Calculated properties

| formula | system | functional | remark | log10 of the forward rate constant in s⁻¹ (200 °C) | log10 of the forward rate constant in s⁻¹ (300 °C) | log10 of the forward rate constant in s⁻¹ (400 °C) | log10 of the backward rate constant in s⁻¹ (300 °C, per site at unit coverages) |
|---|---|---|---|---|---|---|---|
| the reaction cyclo[CH(O)CH2CH2CHCHCH]* → chd* + O* on Ru(10-11) | chd: 1,3-cyclohexadiene | harmonic transition-state theory on optB88-vdW//rev-vdW-DF2 | the same calculation in rev-vdW-DF2 missed its lab check on barriers | 9.4 | 10.2 | 10.8 | 1.8 |
| dissociation of adsorbed MoOF2 into adsorbed MoOF and F on Mo(111) | - | harmonic transition-state theory on rev-vdW-DF2 | this method missed its lab check on barriers | 10.7 | 11.1 | 11.4 | 11.2 |